{"compound": "hydroxylated α-Al2O3(0001), with 15.3 bridging OH per nm²", "system": "band of the Mo-O stretch of O bonded to two Al and Mo (mixed with the Al-O stretch of OH bonded to two Al; Al-O stretch of O bonded to two Al and Mo; one mode per cell) at the reacting site after the step O-H* + MoOCl4 → O-MoOCl3* + HCl, 1.4 nm² cell", "method": "GGA-PBEsol", "remark": "not checked against measurements; the product may have lower forms; less sure, as it couples to atoms that were held", "IR intensity per cell from the dynamic dipole normal to the surface [km/mol]": 89}
{"compound": "α-cristobalite SiO2(101) with 4.9 single silanols per nm²", "system": "band of the umbrella of CH3 bonded to Si (3 modes per cell) at the reacting site before the step O-SiMe3* + SiCl4 → O-SiCl3* + SiMe3Cl (earlier: SiMe3(NMe2) binds at O-H and loses NMe2 as HNMe2), 1.6 nm² cell", "method": "GGA-PBEsol", "remark": "not checked against measurements", "IR intensity per cell from the dynamic dipole normal to the surface [km/mol]": 20}
{"compound": "β-Si3N4(10-10) functionalized with NH2 at 4.5/nm² and NH at 4.5/nm²", "system": "band of the Si-N stretch of NH2 bonded to Si (mixed with the motion of the slab's own bonds; one mode per cell) at the reacting site after the step N-H* + SiMe3(NMe2) → N-SiMe3* + HNMe2, computational cell 1.3 nm² in area", "method": "r2SCAN+rVV10", "remark": "not checked against measurements; the product may have lower forms", "IR intensity per cell from the dynamic dipole normal to the surface [km/mol]": 9.0}
{"compound": "hydroxylated monoclinic HfO2(-111), with 2.3 terminal OH and 2.3 bridging OH per nm²", "system": "band of the torsion of OH bonded to Hf (mixed with the motion of the slab's own bonds; one mode per cell) at the reacting site before the step O-H* + RuCp2 → O-Ru(C5H5)* + CpH, 1.3 nm² cell", "method": "r2SCAN+rVV10", "remark": "not checked against measurements; less sure, as it couples to atoms that were held", "IR intensity per cell from the dynamic dipole normal to the surface [km/mol]": 16}
{"compound": "Si(111) slab with a single H atom adsorbed on every top-layer atom", "system": "band of the umbrella of CH3 bonded to Si (3 modes per cell) at the reacting site after the step Si-H* + SiMe3(NMe2) → Si-SiMe3* + HNMe2, computational cell 1.2 nm² in area", "method": "r2SCAN+rVV10", "remark": "not checked against measurements; the product may have lower forms", "IR intensity per cell from the dynamic dipole normal to the surface [km/mol]": 3.1}
{"compound": "hydroxylated hexagonal La2O3(0001) surface with 10.0 OH/nm²", "system": "band of the O-H stretch of weakly hydrogen-bonded OH bonded to Hf and two La (one mode per cell) at the reacting site before the step O-HfCl3* + H2O → O-HfCl2(OH)* + HCl (earlier: HfCl4 binds at O-H and loses Cl as HCl), computational cell 1.2 nm² in area", "method": "rev-vdW-DF2", "remark": "not checked against measurements; one of several forms of this termination", "IR intensity per cell from the dynamic dipole normal to the surface [km/mol]": 6.9}
{"compound": "bare Cu(111)", "system": "band of the bend of CH bonded to two C and Ru (mixed with the skeletal bend at CH bonded to two C and Cu; bend of CH bonded to two C and Cu; the 6th highest in wavenumber of 6 such; 6 modes per cell) at the reacting site after the step RuCp2 → Ru(C5H5)* + C5H5*, 0.9 nm² cell", "method": "r2SCAN+rVV10", "remark": "not checked against measurements; the product may have lower forms", "IR intensity per cell from the dynamic dipole normal to the surface [km/mol]": 17}
{"compound": "Mo(110) (clean)", "system": "band of the bend of SiH bonded to three Mo (the higher in wavenumber of 2 such; one mode per cell) at the reacting site before the step SiH3* → SiH2* + H* (earlier: SiH4 dissociates at its bond to H), computational cell 1.1 nm² in area", "method": "GGA-PBEsol", "remark": "not checked against measurements", "IR intensity per cell from the dynamic dipole normal to the surface [km/mol]": 0.0}